Simulation summary

r2SCAN+U and HSE06 predicts that MnAsO4 (manganese(III) arsenate) [P21/c, #14] has a highest longitudinal-optic (LO) polar mode frequency of 963 1/cm.

DFT-r2SCAN gives BiO8V2Y [I-4m2, #119] (at 300 K) an ω at 50% κ_ph accumulation of 54 1/cm and an ω at 90% κ_ph accumulation of 244 1/cm.

DFT-HSE06 predicts that CrVO4-type titanium(III) phosphate has a high-frequency dielectric constant of 3.30, a refr. index of 1.82, a refractive index anisotropy (Δn) of 0.095, a below-bandgap Fresnel reflectance of 0.084 and an electronic polarisability of 7.00 Å³ per formula unit.

HSE06+SOC gives conduction electrons in Rb3ScF6 (rubidium hexafluoroscandate) [Fm-3m, #225] a Seebeck coefficient S at T = 900 K and doping concentration 1e+18 cm⁻³ of -553 μV K⁻¹, a Seebeck coefficient S at T = 900 K and doping concentration 1e+19 cm⁻³ of -356 μV K⁻¹ and a Seebeck coefficient S at T = 900 K and doping concentration 1e+20 cm⁻³ of -170 μV K⁻¹.

HSE06+SOC gives holes in ZnSe [Fm-3m] a Seebeck coefficient S at T = 300 K and doping concentration 1e+18 cm⁻³ of 47 μV K⁻¹, a Seebeck coefficient S at T = 300 K and doping concentration 1e+19 cm⁻³ of 48 μV K⁻¹, a Seebeck coefficient S at T = 300 K and doping concentration 1e+20 cm⁻³ of 62 μV K⁻¹ and a Seebeck coefficient S at T = 300 K and doping concentration 1e+21 cm⁻³ of 81 μV K⁻¹.

DFT-r2SCAN gives BaGe3O9Sn [P-6c2, #188] a maximum squared thickness-shear coupling factor of 0.1 %, a maximum e_31,f of 0.07 C m⁻² and a highest piezoelectric harvester figure of merit of 0.1 GPa.

r2SCAN+SOC gives electrons in HfZr3O8 [P-1] a Seebeck coefficient S at T = 600 K and doping concentration 1e+18 cm⁻³ of -699 μV K⁻¹, a Seebeck coefficient S at T = 600 K and doping concentration 1e+19 cm⁻³ of -501 μV K⁻¹, a Seebeck coefficient S at T = 600 K and doping concentration 1e+20 cm⁻³ of -305 μV K⁻¹ and a Seebeck coefficient S at T = 600 K and doping concentration 1e+21 cm⁻³ of -127 μV K⁻¹.

r2SCAN+U predicts that BiNi2O6Sc [R3, #146] has a one-dimensional rms displacement of Bi atoms at 0 K of 0.026 angstrom, a one-dimensional rms displacement of Ni atoms at 0 K of 0.039 angstrom, a one-dimensional rms displacement of Sc atoms at 0 K of 0.041 angstrom and a one-dimensional rms displacement of O atoms at 0 K of 0.054 angstrom.